crystal; space group; system; functional; remark; result
β-trisilicon tetranitride; No. 176; Ge_Si–H_i complex, charge +1, C1 symmetry, local vibrational mode: the highest of 4, mainly a stretch of N-H; r²SCAN; -; "share of the mode's kinetic energy (on the defect's H) 0.93; share of the mode's kinetic energy (on an N 1.07 Å from the defect's H) 0.07; angle of the motion from the c axis (for the defect's H) 1 degrees"
monoclinic ZrO2; P21/c; vacancy of O next to interstitial H, charge 0, at a 3-fold site of O, C1 symmetry, local vibrational mode: the highest of 2; r²SCAN; the H fills the vacancy; share of the mode's kinetic energy (on the defect's H) 0.99
gallium mononitride (GaN); -; B_Ga–Mg_Ga complex, charge -1, C1 symmetry, local vibrational mode: the 8th highest of 8, in a phonon gap; r²SCAN; -; "share of the mode's kinetic energy (on the defect's B) 0.22; share of the mode's kinetic energy (on an N 1.67 Å from the defect's B) 0.16; share of the mode's kinetic energy (on an N 1.69 Å from the defect's B) 0.13; share of the mode's kinetic energy (on an N 1.59 Å from the defect's B) 0.12; share of the mode's kinetic energy (on an N 1.71 Å from the defect's B) 0.12; share of the mode's kinetic energy (on a nearby Mg) 0.09"
4H-carborundum; No. 186; Mg_Si–N_C complex, 4H polytype, charge -1, Cs symmetry, local vibrational mode: the 2nd highest of 2, in a phonon gap; r²SCAN; -; "share of the mode's kinetic energy (on the defect's N) 0.47; share of the mode's kinetic energy (on a nearby C, the higher in share of 2 such) 0.08; share of the mode's kinetic energy (on a nearby C, the lower in share of 2 such) 0.07; share of the mode's kinetic energy (on a Si 1.82 Å from the defect's N, the highest in share of 3 such) 0.06; share of the mode's kinetic energy (on a Si 1.82 Å from the defect's N, the 2nd highest in share of 3 such) 0.04; share of the mode's kinetic energy (on a Si 1.82 Å from the defect's N, the 3rd highest in share of 3 such) 0.03"
m-hafnium(IV) oxide; -; point defect C_O, charge +3, at a 3-fold site of O, C1 symmetry, local vibrational mode: the highest of 2; r²SCAN; -; "share of the mode's kinetic energy (on the defect's C) 0.61; share of the mode's kinetic energy (on an O 1.39 Å from the defect's C) 0.29; share of the mode's kinetic energy (on an O 1.41 Å from the defect's C) 0.09"
rhombohedral lanthanum aluminium oxide; -; Mg_Al–N_O complex, charge +3, C1 symmetry, local vibrational mode: the highest of 2 found about its light atoms, mainly a stretch of O-N; r²SCAN; the defect has a further local mode, which wasn't calculated; "share of the mode's kinetic energy (on the defect's N) 0.56; share of the mode's kinetic energy (on an O 1.34 Å from the defect's N) 0.35; share of the mode's kinetic energy (on an O 1.37 Å from the defect's N) 0.08; angle of the motion from the c axis (for the defect's N) 35 degrees"
wurtzite AlN; P63mc; interstitial H next to interstitial N, charge 0, C1 symmetry, local vibrational mode: the 2nd highest of 4, a bend or wag of H across its bond to N; r²SCAN; -; "share of the mode's kinetic energy (on the defect's H) 0.91; share of the mode's kinetic energy (on the defect's N) 0.04; share of the mode's kinetic energy (on an N 1.46 Å from the defect's N) 0.04; angle of the motion from the c axis (for the defect's H) 24 degrees"
elemental silicon (Si); -; C_Si–V_Si complex, charge +1, C3v symmetry, local vibrational mode: the only one, 2-fold degenerate; r²SCAN; -; "share of the mode's kinetic energy (on the defect's C) 0.80; share of the mode's kinetic energy (on a Si 1.91 Å from the defect's C, the highest in share of 3 such) 0.07; share of the mode's kinetic energy (on a Si 1.91 Å from the defect's C, the 2nd highest in share of 3 such) 0.06; share of the mode's kinetic energy (on a Si 1.91 Å from the defect's C, the 3rd highest in share of 3 such) 0.06"
alpha-Al2O3; R-3c; Mg on Al's site next to interstitial H, charge +2, C1 symmetry, local vibrational mode: the 2nd highest of 3, a bend or wag of H across its bond to O; r²SCAN; -; "share of the mode's kinetic energy (on the defect's H) 0.95; share of the mode's kinetic energy (on an O 1.00 Å from the defect's H) 0.03; angle of the motion from the c axis (for the defect's H) 55 degrees"
InGaZnO4; P2/m; interstitial O, Ga and Zn ordered in rows, charge 0, C1 but nearly Cs symmetry, local vibrational mode: the only one, mainly a stretch of O-O; r²SCAN; -; "share of the mode's kinetic energy (on an O 1.45 Å from the defect's O) 0.54; share of the mode's kinetic energy (on the defect's O) 0.46"
tetragonal hafnium(IV) silicate (HfSiO4); No. 141; Si_Hf–V_O complex, charge +2, Cs symmetry, local vibrational mode: the highest of 5, mostly of atoms other than the defect's Si, in a phonon gap; r²SCAN; -; "share of the mode's kinetic energy (on an O 1.83 Å from the defect's Si, the highest in share of 3 such) 0.17; share of the mode's kinetic energy (on a nearby Si, the higher in share of 2 such) 0.10; share of the mode's kinetic energy (on an O 1.83 Å from the defect's Si, the 2nd highest in share of 3 such) 0.05; share of the mode's kinetic energy (on an O 1.83 Å from the defect's Si, the 3rd highest in share of 3 such) 0.04; share of the mode's kinetic energy (on an O 1.89 Å from the defect's Si, the higher in share of 2 such) 0.03; share of the mode's kinetic energy (on a Si 2.65 Å from the defect's Si) 0.03"
low quartz (silicon(IV) oxide); -; C_Si–P_Si complex, charge +1, C1 symmetry, local vibrational mode: the 3rd highest of 4, mainly a stretch of O-P; r²SCAN; -; "share of the mode's kinetic energy (on an O 1.46 Å from the defect's P) 0.48; share of the mode's kinetic energy (on the defect's P) 0.37; share of the mode's kinetic energy (on an O 1.29 Å from the defect's C) 0.02; share of the mode's kinetic energy (on an O 1.27 Å from the defect's C) 0.02; share of the mode's kinetic energy (on an O 1.28 Å from the defect's C) 0.02; angle of the motion from the c axis (for the defect's P) 70 degrees"